First-principles data

strontium phosphide Sr5P8 [C2/m] | r2SCAN+rVV10 | ΔEf: -1.06 eV atom⁻¹